First-principles data

When molybdenum sulfoselenide (MoSeS) (P6̄m2) is calculated with LDA (remark: doubtful: it includes the strain energy of another functional's geometry), the formation energy per atom is -0.93 eV per atom.
We ran PBE on Fe₂Co₃Ni₃ (P4mm) (remark: doubtful: it includes the strain energy of another functional's geometry) and found that its formation energy per atom is -0.03 eV per atom.
We ran PBE+D3(BJ) on Ga₂SeS (P6̄m2) and found that its formation energy per atom is -0.64 eV per atom.
We ran PET-OMat-S (machine-learned potential) on Al₂NTe (R3̄m) and found that its formation energy per atom is -0.05 eV per atom.
When ScInAl₂N₄ (P2/m) is calculated with PBE, the formation energy per atom is -0.89 eV per atom.
We ran PBE on TiTa2Co9 (P4/mmm) (remark: doubtful: it includes the strain energy of another functional's geometry) and found that its formation energy per atom is -0.22 eV per atom.
When NbAlN (P31m) is calculated with PBE, the formation energy per atom is -0.55 eV per atom.
When ReMoS₄ (P6̄m2) is calculated with PET-OMAD-S (machine-learned potential) (remark: doubtful: it includes the strain energy of another functional's geometry), the formation energy per atom is -0.67 eV per atom.
When Sn5MgO6 (Pm) is calculated with r2SCAN+D3(BJ), the formation energy per atom is -1.61 eV per atom.
When KSbS₂ (R3̄m) is calculated with PBE, the formation energy per atom is -0.69 eV per atom.
When rutile hafnium dioxide is calculated with PBEsol (remark: doubtful: it includes the strain energy of another functional's geometry), the formation energy per atom is -3.62 eV per atom. Experiment gives HfO2 (phase not stated) a formation enthalpy of -273.6 kcal/mol, or -3.955 eV/atom (298.15 K, combustion calorimetry).
When Sr₂HfTiO₆ (P4/mbm) is calculated with SevenNet-l3i5 (machine-learned potential), the formation energy per atom is -3.26 eV per atom.
When TaReS₃Se (P3m1) is calculated with LDA (remark: doubtful: it includes the strain energy of another functional's geometry), the formation energy per atom is -0.76 eV per atom.
When Li₂SrCrO₄ (P3₁21) is calculated with PBE+U, the formation energy per atom is -2.48 eV per atom.
We ran PBEsol on AuCu₅Cl₆ (P3m1) and found that its formation energy per atom is -0.33 eV per atom.
When TiCl3 (P-31m) is calculated with LDA, the formation energy per atom is -1.94 eV per atom. Experiment gives TiCl3 (trigonal) a formation enthalpy of -1.87 eV/atom (298 K).